nitrided SiO2 on Si0.75Ge0.25(110) strained to Si, O atom (bonded to 2 Si at 1.61 to 1.64 Å with an angle of 159°; 3.1 Å from the defect's centre; 0.7 Å into the amorphous SiO2 from the interface) at a Si dangling bond (backed by two Si and one Ge) (charge 0; spin moment 1 μB; 0.7 Å into the Si0.75Ge0.25 from the interface) in a stack; r²SCAN ΔSCF on HSE06 geometries (remark: atoms' shifts narrowly missed their lab check; one small model of the interface; the mean of any spin-split line); XPS binding-energy shift of O 1s from the same atom's defect-free value -0.02 eV
TiO$_{2}$(101) (anatase, clean surface), O atom (bonded to C) of intact adsorbed CoCp(CO)2, adsorbed at an areal density of 0.86/nm²; PBEsol ΔSCF on r²SCAN+rVV10 geometries (remark: not checked against measurements); core-level O 1s binding-energy shift (relative to O bonded to C in gaseous CoCp(CO)2) -0.21 eV
hydroxylated monoclinic ZrO2(001), with 7.5 bridging OH per nm², O atom (in C5H7O2; bonded to C, and to Zr of the surface) of reacted acetylacetone (enol) (split into C5H7O2 (on Zr) and H (on O)), coverage 0.93 per nm²; PBEsol ΔSCF on r²SCAN+rVV10 geometries (remark: not checked against measurements; other products may be lower); O 1s binding energy minus that of O bonded to C in gaseous acetylacetone -1.01 eV
bare Pt(111), O atom (bonded to C; O-C 1.17 Å; one of 3 alike) of intact adsorbed Mo(CO)6, coverage 0.94 per nm²; RPBE ΔSCF on r²SCAN+rVV10 geometries (remark: not checked against measurements; at best metastable, as a reacted form is lower); core-level shift (CLS) of O 1s, after addition of the surface's pre-adsorption work function, with respect to O bound to C in the free hexacarbonylmolybdenum(0) molecule -2.75 eV
amorphous Ga-Zn oxide (Ga:Zn = 1:5), O atom (neighbours Zn at 1.84 Å (which has 4 O), Zn at 1.88 Å (4 O), Zn at 1.89 Å (4 O); 3.08 Å from the defect) at an O vacancy holding two H (charge 0; as two H on metals; the missing O was bonded to 4 Zn; nearest metals Zn at 2.0 Å, Zn at 2.1 Å, Zn at 2.4 Å, Zn at 2.8 Å and Zn at 2.9 Å); r²SCAN ΔSCF (remark: not checked against measurements; a learned potential made the glass; includes a lasting rearrangement of the glass); O 1s core-level shift (CLS) from the mean O binding energy in the pristine film -0.84 eV
monoclinic HfO$_{2}$, Si$_\text{Hf}$–La$_\text{Hf}$ pair, charge -1, atom: O with 1 Si at 1.67 Å, 1 Hf at 2.13 Å and 1 La at 2.38 Å, 1.7 Å from the defect; HSE06 ΔSCF on r²SCAN geometries (remark: such values missed their lab check); O 1s XPS chemical shift vs. the equivalent site in the defect-free crystal 0.47 eV; ΔE$_{B}$(O 1s) relative to the perfect-crystal O site average 0.21 eV
amorphous Al2O3 on amorphous InGaZn4O7, O atom (bonded to 2 Al at 1.77 to 1.79 Å and 1 In at 2.09 Å; bonded to the added In; 0.1 Å into the amorphous Al2O3 from the interface) at In on Al's site (charge 0; 0.9 Å into the amorphous Al2O3 from the interface) in a stack; r²SCAN ΔSCF on HSE06 geometries (remark: atoms' shifts narrowly missed their lab check; one small model of the interface); O 1s core-electron binding energy shift (ΔCEBE), zeroed at the interior average of the amorphous Al$_{2}$O$_{3}$ film without the defect 0.60 eV
orthorhombic Hf$_{0.5}$Zr$_{0.5}$O$_{2}$(100)/amorphous SiO$_{2}$ stack, O atom (bonded to 1 Si at 1.65 Å, 1 Zr at 2.07 Å and 1 Hf at 2.47 Å; 3.6 Å from the defect's centre; at the interface) at an O vacancy with added 2 H (charge +2; 0.7 Å into the amorphous SiO2 from the interface) in a stack; r²SCAN ΔSCF on HSE06 geometries (remark: atoms' shifts narrowly missed their lab check; one small model of the interface; the alloy is an ordered stand-in; includes a wider rearrangement of the stack); O 1s CLS referenced to the mean line inside the orthorhombic Hf$_{0.5}$Zr$_{0.5}$O$_{2}$ without the defect 1.10 eV
slab of orthorhombic Hf$_{0.5}$Zr$_{0.5}$O$_{2}$ between the (001) faces of two tungsten electrodes, with a further 6.0 O atoms per square nanometre, O atom (bonded to 1 Hf at 2.05 Å and 2 W at 2.07 to 2.14 Å; 0.1 Å from the defect's centre; 1.4 Å outside the electrode's outer plane that the polarization points away from) at an O vacancy (1.4 Å outside the electrode's outer plane that the polarization points away from) in a stack; r²SCAN ΔSCF (remark: atoms' shifts narrowly missed their lab check; one small model of the interface; the stack has a lower, rebuilt form; atoms move off their sites; the defect has rebonded away from its first site; the shift's zero is unsure by a few tenths of an eV); O 1s XPS shift relative to the mean line of pristine orthorhombic-phase Hf$_{0.5}$Zr$_{0.5}$O$_{2}$, 3 to 5.5 Å from the metal -0.17 eV
amorphous Al$_{2}$O$_{3}$/amorphous SiO$_{2}$ heterostructure, O atom (bonded to 3 Al at 1.76 to 1.82 Å; 2.6 Å from the defect's centre; 2.9 Å into the amorphous Al2O3 from the interface) at an O vacancy (charge 0; 5.2 Å into the amorphous Al2O3 from the interface) in a stack; PBEsol ΔSCF on HSE06 geometries (remark: atoms' shifts narrowly missed their lab check; one small model of the interface); XPS binding-energy shift of O 1s from the same atom's defect-free value 0.04 eV; ΔE$_{B}$^initial(O 1s) vs. the same atom without the defect 0.28 eV; final-state (screening) contribution to the O 1s binding energy shift relative to the same atom in the defect-free structure -0.24 eV
a-Al$_{2}$O$_{3}$/($\bar{2}$01) β-Ga$_{2}$O$_{3}$ heterostructure, O atom (bonded to 3 Al at 1.77 to 1.83 Å; 4.0 Å from the defect's centre; 3.0 Å into the amorphous Al2O3 from the interface) at an O vacancy (charge +2; 2.6 Å into the amorphous Al2O3 from the interface) in a stack; r²SCAN ΔSCF on HSE06 geometries (remark: atoms' shifts narrowly missed their lab check; one small model of the interface; the glass has partly ordered; includes a wider rearrangement of the stack; includes this model's interface dipole); O 1s XPS binding-energy shift relative to the mean peak position in defect-free β-Ga$_{2}$O$_{3}$ 1.57 eV
a-In-Zn-O (cation ratio In:Zn = 5:1), O atom (of a hydroxyl; neighbours In at 2.15 Å (which has 5 O), In at 2.23 Å (5 O), In at 2.44 Å (6 O); H at 0.983 Å; 0.98 Å from the defect) at interstitial H (charge +1; as a hydroxyl; nearest metals In at 2.6 Å, In at 2.8 Å, In at 2.9 Å, In at 2.9 Å and In at 3.1 Å); HSE06 ΔSCF on r²SCAN geometries (remark: a learned potential made the glass; without the cell's charged background, about 0.2 eV higher per unit of positive charge); O 1s core-level shift (CLS) from the mean O binding energy in the pristine film 1.79 eV
InGaZnO$_{4}$ in the amorphous phase, hydroxyl's O at interstitial H (charge +1); HSE06 ΔSCF on r²SCAN geometries (remark: a learned potential made the glass; without the cell's charged background, about 0.2 eV higher per unit of positive charge; some sites aren't minima in HSE06; some sites include a lasting rearrangement of the glass); average O 1s chemical shift from the mean oxygen binding energy in the defect-free film (66 sites) 1.41 eV; XPS binding-energy shift of O 1s from the oxygen average in the defect-free film (lowest value among 66 sites) 0.42 eV; ΔBE(O 1s) relative to the O mean in the defect-free film (max of 66 sites) 2.41 eV; O 1s core-level shift (CLS) averaged over the 4 sites with 2 In as bonded neighbours and referenced to the mean O binding energy in the defect-free film 0.67 eV
amorphous In-Ga-Zn oxide (In:Ga:Zn = 10:1:1), O atom (neighbours In at 2.11 Å (which has 5 O), In at 2.20 Å (5 O), In at 2.21 Å (5 O), In at 2.30 Å (4 O); 2.7 Å from the defect) at an O vacancy (charge 0; the missing O was bonded to 4 In; nearest metals In at 1.5 Å, In at 1.9 Å, In at 2.4 Å, In at 2.6 Å and In at 3.7 Å); HSE06 ΔSCF on r²SCAN geometries (remark: not checked against measurements; a learned potential made the glass; includes a lasting rearrangement of the glass); O 1s core-level shift (CLS) from the mean O binding energy in the pristine film 0.04 eV
amorphous HfO2 on monolayer WS2, O atom (bonded to 4 Hf at 2.08 to 2.41 Å; 4.6 Å from the defect's centre; 5.2 Å into the amorphous HfO2 from the other interface) at an O vacancy (charge +2; 4.2 Å into the amorphous HfO2 from the interface) in a stack; r²SCAN ΔSCF on HSE06+D3(BJ) geometries (remark: atoms' shifts narrowly missed their lab check; one small model of the interface); XPS binding-energy shift of O 1s from the same atom's defect-free value 0.50 eV
bare Ir(111), O atom (in O3Ru; bonded to Ru, and to Ir of the surface; one of 2 alike) of the adsorbed product of the step RuO4 → RuO3* + O*, coverage 0.98 per nm²; RPBE ΔSCF on r²SCAN+rVV10 geometries (remark: not checked against measurements; the product may have lower forms); O 1s BE shift (after adding the work function of the surface without adsorbates, reference: O attached to Ru in RuO$_{4}$ vapor) -4.00 eV
Si(100)-(2×1), with one F on each dimer atom, O atom (in CH2O2; bonded to H and C) of reacted HCOOH (inserted into a surface Si-Si bond), coverage 0.85 per nm²; HSE06 ΔSCF on r²SCAN+rVV10 geometries (remark: not checked against measurements; other products may be lower); O 1s CLS vs. gaseous HCOOH (O site bonded to H and C) -1.39 eV
HfO$_{2}$/Si(001) interface, O atom (bonded to 3 Hf at 2.02 to 2.08 Å; 2.7 Å from the defect's centre; 3.5 Å into the amorphous HfO2 from the interface) at an O vacancy (charge +2; 5.3 Å into the amorphous HfO2 from the interface) in a stack; PBEsol ΔSCF on HSE06 geometries (remark: atoms' shifts narrowly missed their lab check; one small model of the interface; includes a wider rearrangement of the stack; atoms move off their sites; the defect has rebonded away from its first site; not converged with the cell's size); O 1s core-electron binding energy shift (ΔCEBE), zeroed at the interior average of the amorphous HfO$_{2}$ film without the defect 0.42 eV; O 1s binding energy shift due to initial-state effects, relative to the line averaged over the interior of the amorphous HfO$_{2}$ before the defect is introduced 0.38 eV
hydroxylated (0001) slab of hexagonal La$_{2}$O$_{3}$ (OH coverage: 10.0 nm⁻²), surface O atom (bonded to H and 2 La, and to Al of the adsorbate; donating an H bond to O; 0.1 Å above the adsorbate-free surface's top heavy atom) beside the adsorbed product of the step O-H* + AlMe2(OiPr) → O-AlMe(OiPr)* + CH4, adsorbed at an areal density of 0.83/nm²; PBEsol ΔSCF on r²SCAN+rVV10 geometries (remark: its lab check passed, but had no case like this; one of several forms of this termination; the surface is metastable, as it has a lower form; the substrate's O line converged slowly; the product may have lower forms; a little less sure, as it converged slowly); E$_{B}$(O 1s) − E$_{B}$(substrate O 1s) 2.83 eV
Al$_{2}$O$_{3}$ (amorphous) contacted on both sides by TiN(001), added O atom (bonded to 6 Ti at 2.16 to 2.21 Å; 4.2 Å into the electrode from the electrode's outer plane) at O on N's site (4.2 Å into the electrode from the electrode's outer plane) in a stack; PBEsol ΔSCF on r²SCAN geometries (remark: atoms' shifts narrowly missed their lab check; one small model of the interface; the stack has a lower, rebuilt form; the shift's zero is unsure by a few tenths of an eV; includes this model's interface dipole); O 1s XPS chemical shift from the mean binding energy 3–5.5 Å from the metal electrode in defect-free amorphous Al$_{2}$O$_{3}$ -1.08 eV; O 1s core-level shift in the initial-state approximation, referenced to the average over sites 3–5.5 Å from the metal in defect-free a-Al$_{2}$O$_{3}$ 0.77 eV; O 1s ΔBE, final-state part (ref. mean line 3–5.5 Å from the metal in defect-free a-Al$_{2}$O$_{3}$) -1.85 eV
α-quartz SiO2(0001) with 9.7 geminal silanols per nm², O atom (in a molecule with no bond to the surface; bonded to C; accepting 2 H bonds from O) of intact adsorbed acetic acid, coverage 0.70 per nm²; PBEsol ΔSCF on r²SCAN+rVV10 geometries (remark: not checked against measurements); ΔBE(O 1s) vs. O bonded to C in AcOH(g) 0.39 eV
a-InGaZnO (In:Ga:Zn = 3:1:1), O atom (neighbours Ga at 1.88 Å (which has 5 O), Ga at 2.00 Å (5 O), In at 2.17 Å (6 O)), defect-free, melt-quenched sample 5; HSE06 ΔSCF on r²SCAN geometries (remark: not checked against measurements; a learned potential made the glass); O 1s core-level shift (CLS) from the mean O binding energy in the pristine film -0.04 eV
film of HfO$_{2}$ on SiO$_{2}$-covered Si(001), O atom (bonded to 3 Hf at 1.98 to 2.20 Å; 2.8 Å from the defect's centre; 4.6 Å into the amorphous HfO2 from the SiO2/HfO2 interface nearest the channel's upper face) at an O vacancy (charge 0; 3.5 Å into the amorphous HfO2 from the SiO2/HfO2 interface nearest the channel's upper face) in a stack; HSE06 ΔSCF (remark: atoms' shifts narrowly missed their lab check; one small model of the interface); XPS binding-energy shift of O 1s from the same atom's defect-free value -0.09 eV
a-InGaZnO (In:Ga:Zn = 2:3:1), O atom (neighbours Ga at 1.83 Å (which has 4 O), Ga at 1.85 Å (4 O), In at 2.27 Å (6 O); H at 2.21 Å; 2.22 Å from the defect) at interstitial H (charge -1; as H on metal; nearest metals Ga at 1.5 Å, Ga at 2.5 Å, Ga at 2.7 Å, In at 2.9 Å and In at 3.2 Å); r²SCAN ΔSCF (remark: not checked against measurements; a learned potential made the glass; usually not the lowest form at this charge; without the cell's charged background, about 0.2 eV higher per unit of positive charge); O 1s core-level shift (CLS) from the mean O binding energy in the pristine film -0.09 eV
a-In-Zn-O (cation ratio In:Zn = 1:3), O atom (neighbours Zn at 1.91 Å (which has 3 O), In at 2.11 Å (6 O), Zn at 2.13 Å (4 O), Zn at 2.18 Å (4 O); 2.73 Å from the defect) at an O vacancy (charge +2; the missing O was bonded to 4 Zn; nearest metals Zn at 1.5 Å, Zn at 1.9 Å, Zn at 2.8 Å, Zn at 2.9 Å and Zn at 3.0 Å); HSE06 ΔSCF on r²SCAN geometries (remark: not checked against measurements; a learned potential made the glass; includes a lasting rearrangement of the glass; without the cell's charged background, about 0.2 eV higher per unit of positive charge); O 1s core-level shift (CLS) from the mean O binding energy in the pristine film 0.52 eV
amorphous In-Ga oxide (In:Ga = 2:1), O atom (neighbours In at 2.04 Å (which has 5 O), In at 2.15 Å (6 O), In at 2.31 Å (6 O)), defect-free, quenched sample 3; r²SCAN ΔSCF (remark: not checked against measurements; a learned potential made the glass); O 1s core-level shift (CLS) from the mean O binding energy in the pristine film -0.47 eV
m-phase HfO$_{2}$(001) on an amorphous SiO$_{2}$ layer, O atom (bonded to 4 Hf at 2.13 to 2.37 Å; 2.1 Å from the defect's centre; 5.2 Å into the monoclinic HfO2 from the interface) at an O vacancy (charge +2; 5.9 Å into the monoclinic HfO2 from the interface) in a stack; HSE06 ΔSCF (remark: atoms' shifts narrowly missed their lab check; one small model of the interface); O 1s binding energy shift with respect to the average peak position within the monoclinic HfO$_{2}$ without the defect 1.12 eV
amorphous Al$_{2}$O$_{3}$ with 7.2 F atoms/nm², O atom (bonded to C, and to Al of the surface) of intact adsorbed CO2, adsorbed at an areal density of 0.90/nm²; PBEsol ΔSCF on r²SCAN+rVV10 geometries (remark: not checked against measurements; one small patch, and a learned potential made the glass; the surface is metastable, as it has a lower form); ΔBE(O 1s) vs. O bonded to C in CO$_{2}$(g) 0.99 eV
a-SiO$_{2}$/a-InGaZnO$_{4}$ stack (model 2), O atom (bonded to 2 Ga at 1.91 Å and 1 Sn at 2.02 Å; bonded to the added Sn; 4.0 Å into the amorphous InGaZnO4 from the interface) at Sn on Ga's site with added F (charge 0; 5.0 Å into the amorphous InGaZnO4 from the interface) in a stack; PBEsol ΔSCF on HSE06 geometries (remark: atoms' shifts narrowly missed their lab check; one small model of the interface); XPS binding-energy shift of O 1s from the same atom's defect-free value 0.11 eV; ΔE$_{B}$^initial(O 1s) vs. the same atom without the defect 0.20 eV; final-state (screening) contribution to the O 1s binding energy shift relative to the same atom in the defect-free structure -0.09 eV
Al2O3 on Al0.25Ga0.75N(0001), O atom (bonded to 2 Al at 1.82 to 1.84 Å and 1 Ga at 1.91 Å; 3.7 Å from the defect's centre; 0.9 Å into the amorphous Al2O3 from the interface at the Ga face (0001) of Al0.25Ga0.75N) at interstitial H (charge +1; 0.7 Å into the amorphous Al2O3 from the interface at the Ga face (0001) of Al0.25Ga0.75N) in a stack; PBEsol ΔSCF on HSE06 geometries (remark: atoms' shifts narrowly missed their lab check; one small model of the interface; the glass has partly ordered; a bond of the stack has broken); XPS binding-energy shift of O 1s from the same atom's defect-free value 0.30 eV; ΔE$_{B}$^initial(O 1s) vs. the same atom without the defect 0.31 eV; final-state (screening) contribution to the O 1s binding energy shift relative to the same atom in the defect-free structure -0.01 eV
amorphous Al2O3 on amorphous InGa3Zn2O8, O atom (bonded to 1 H at 0.98 Å, 1 Ga at 1.91 Å and 1 Zn at 2.04 Å; bonded to the added H; 1.6 Å into the amorphous InGa3Zn2O8 from the interface) at Sn on Ga's site with added H (charge 0; 1.1 Å into the amorphous InGa3Zn2O8 from the interface) in a stack; PBEsol ΔSCF on HSE06 geometries (remark: atoms' shifts narrowly missed their lab check; one small model of the interface); O 1s core-electron binding energy shift (ΔCEBE), zeroed at the interior average of the amorphous InGa$_{3}$Zn$_{2}$O$_{8}$ film without the defect 0.42 eV; O 1s binding energy shift due to initial-state effects, relative to the line averaged over the interior of the amorphous InGa$_{3}$Zn$_{2}$O$_{8}$ before the defect is introduced -0.25 eV; screening contribution to the O 1s binding-energy shift with respect to the average inside the a-InGa$_{3}$Zn$_{2}$O$_{8}$ without the defect 0.67 eV
a-HfO$_{2}$ on monolayer WSe$_{2}$, O atom (bonded to 3 Hf at 1.99 to 2.17 Å; 0.2 Å from the defect's centre; 6.2 Å into the amorphous HfO2 from the interface) at an O vacancy (charge +2; 6.4 Å into the amorphous HfO2 from the interface) in a stack; HSE06 ΔSCF on HSE06+D3(BJ) geometries (remark: atoms' shifts narrowly missed their lab check; one small model of the interface; includes a wider rearrangement of the stack; an unsure alignment; atoms move off their sites; the defect has rebonded away from its first site); O 1s core-electron binding energy shift (ΔCEBE), zeroed at the interior average of the amorphous HfO$_{2}$ film without the defect 0.71 eV